Computed values

Q: What does PBEsol ΔSCF on r2SCAN+rVV10 geometries give for a C atom (in C3H10N, which has no bond to the surface; bonded to 2 H, N and C) of reacted HNEtMe (turned into C3H10N (with H from the slab, with no bond to the surface)) on (101)-oriented α-cristobalite SiO2 with a single-silanol surface concentration of 4.9 × 10¹⁴ cm⁻² (coverage 0.61 per nm²) (remark: not checked against measurements; other products may be lower)?
A: The core-level C 1s binding-energy shift (relative to C bonded to 2 H, N and C in gaseous HNEtMe) is 0.71 eV.